Computed values

V (No. 229), under uniaxial tension along [100], all other stress components relaxed by r2SCAN (remark: not checked against measurements; in r2SCAN an instability sets in before the peak) => engineering tensile strain at the peak stress 17.5 %